According to r²SCAN+rVV10//rev-vdW-DF2, the reaction Rh(CH2CHCH2)3(g) + 9 (CH3)2NNH2(g) → Rh(s) + 9 CH3NCH2(g) + 9 HCN(g) + 33/2 H2(g) (remark: this method missed its lab check, putting depositions too far uphill) has a reaction energy without zero-point or thermal corrections of 18.43 eV, a reaction free energy at 200 °C with each gas at 1 bar of -2.97 eV, a reaction free energy at 300 °C with each gas at 1 bar of -6.47 eV and a reaction free energy at 400 °C with each gas at 1 bar of -10.03 eV.

At the LDA level, antipolar orthorhombic (Pbca) Hf0.5Zr0.5O2 with Ce on 3.12% of the cation sites (stress-free, one quasi-random Zr16Hf15CeO64 cell) shows a shortest pseudocubic lattice parameter of 4.984 Å, a pseudocubic lattice parameter bpc, with apc ≤ bpc ≤ cpc of 5.030 Å and a longest cell edge in the pseudocubic setting of 5.202 Å.